DFT results

Q: What does DFT-PBEsol give for the Va_Hf (q = 0) defect (next to 2 C and 4 N) in Hf3TaC2N2 in Cmmm (32-atom supercell)?
A: The average DOS within approximately ±0.4 eV of the Fermi level is 0.229 states/eV per atom.